DFT results

| Compound | Symmetry | Case | experiment | Functional | Computed energy gap [eV] |
|---|---|---|---|---|---|
| tellurium | R$\bar{3}$, No. 148 | at 0.5 GPa | Te (P3121) at ambient pressure: band gap 0.34 eV (300 K) | LDA | 0.00 |
| Fe$_3$CoPtNi$_7$ | Pmmm, No. 47 | +0.5% biaxial strain parallel to (001) | - | HSE12s | 0.00 |
| HfNb3In2 | P1 | - | - | HSE | 0.00 |
| Sr2CuSeO6 | I4/m | on the lattice of Sr2CuTeO6 | - | r²SCAN | 0.69 |
| Mg$_2$Ge$_2$S$_3$Se | R$\bar{3}$m, No. 166 | - | - | GGA-PBEsol | 0.69 |
| Ca$_2$Pd$_2$Zn | Immm, No. 71 | [010]–[100] shear strain: +3.6% | - | HSE | 0.00 |
| LaMnNP | P4/nmm | spins alternating (001) planes | - | HSE | 0.00 |
| Ba$_6$ZrO$_8$ | Fm$\bar{3}$m, No. 225 | - | - | B3PW91 | 4.46 |
| CuMnGaS3 | P1 | spins up-down-up-down | - | r²SCAN | 0.76 |
| AgAl3Bi2Se2 | P-4m2 | - | - | LDA | 0.00 |
| InB$_6$As$_3$Sb$_4$ | R3m, No. 160 | - | - | HSE | 0.00 |
| RbInBiH | P3m1 | - | - | HSEsol | 0.48 |
| UCuSb | P6$_3$/mmc, No. 194 | - | - | PBEsol+SOC | 0.00 |
| C$_5$H$_6$N$_2$O$_4$ | P$\bar{1}$, No. 2 | - | - | r2SCAN+D3(BJ) | 3.58 |
| Hf$_6$N$_6$TeS$_2$ | P$\bar{3}$1m, No. 162 | - | - | HSEsol | 1.29 |
| Sc$_3$Ni$_2$Ag | P4/mmm, No. 123 | -2.4% biaxial strain parallel to (100) | - | OFR2 | 0.00 |